| Compound | Theory | Remark | Result |
|---|---|---|---|
| YAu on 6H-SiC(000-1) | r2SCAN with HSE06 band edges | this method failed its lab check | electron barrier 1.50 eV; hole barrier 1.41 eV |
| RuB2 on top of AlN (0001) | r2SCAN with HSE06 band edges | this method failed its lab check | electron barrier 2.57 eV; hole barrier 3.03 eV |
| HfO2 in contact with SiGe3 | r2SCAN with hybrid band edges | a learned potential made the glass; this method failed its lab check | electron barrier 2.486 eV; hole barrier 2.929 eV |
| Al0.5Mg0.5O0.91N0.23 in contact with 1L-WS2 | r2SCAN with hybrid band edges | a learned potential made the glass; this method failed its lab check | electron barrier 2.259 eV; hole barrier 0.674 eV |
| Re(0001) on Ta2O5(110) (B-type pentoxide structure) | r2SCAN+rVV10 with HSE06 band edges | - | electron barrier 1.64 eV |
| ZrNi3 on top of ZnO (0001) | r2SCAN with HSE06 band edges | this method failed its lab check | electron barrier -0.02 eV; hole barrier 2.52 eV |
| α-Th (110)/orthorhombic Sr3GeO (100) | r2SCAN+rVV10 with HSE06 band edges | this method failed a lab check: a barrier's change between two metals on one substrate | electron barrier 0.63 eV; hole barrier 0.03 eV |
| Im-3m W(110) on Cmc21 Si2N2O(110) | r2SCAN+rVV10 with HSE06 band edges | this method failed a lab check: a barrier's change between two metals on one substrate | electron barrier 3.57 eV; hole barrier 3.08 eV |
| Er0.5Mg0.5O0.91N0.23 in contact with 1L-WSe2 | r2SCAN with hybrid band edges | a learned potential made the glass; this method failed its lab check; 4f levels left out | electron barrier 2.204 eV; hole barrier -0.10 eV |
| CoAl (110) in contact with LaAlO3 (10−10) | r2SCAN+rVV10 with HSE06 band edges | - | electron barrier 1.87 eV |
| Nb3In on 6H-SiC(0001) | r2SCAN with HSE06 band edges | this method failed its lab check | electron barrier 0.74 eV; hole barrier 2.17 eV |
| ZrGe on α-Ga2O3(11-20) | r2SCAN with HSE06 band edges | this method failed its lab check | electron barrier 0.64 eV; hole barrier 3.99 eV |